Calculations on cubic Li3CdIr4Rh4Al4 in P-43m with r2SCAN yield a volumetric mass density of 11.06 g/cc, an average nearest-neighbor distance ⟨dNN⟩ of 2.553 Å, a cell parameter a of 5.975 Å and a Li-site bond length averaged over the 8 nearest neighbours of 2.565 Å. With r2SCAN, we obtain for Mo2ZrTiSi4 in Pm a volumetric mass density of 6.114 g/cc, an average nearest-neighbor distance ⟨dNN⟩ of 2.508 Å, a cell parameter a of 4.950 Å, a b lattice parameter of 3.878 Å, a c-axis length of 6.272 Å and a cell angle beta (conventional cell) of 91.06 deg. With r2SCAN, we obtain for rhombohedral MoTi2NbN4 in R3m a volumetric mass density of 7.090 g/cc, an average nearest-neighbor distance ⟨dNN⟩ of 2.131 Å, a cell parameter a of 3.012 Å, a c-axis length of 30.45 Å and a Mo-site bond length averaged over the 6 nearest neighbours of 2.187 Å. With r2SCAN, we obtain for tetragonal TiFeNi2 in I4/mmm (remark: doubtful) a volumetric mass density of 7.717 g/cc, an average nearest-neighbor distance ⟨dNN⟩ of 2.548 Å, a cell parameter a of 3.603 Å, a c-axis length of 7.330 Å and a Ni-site bond length averaged over the 12 nearest neighbours of 2.562 Å.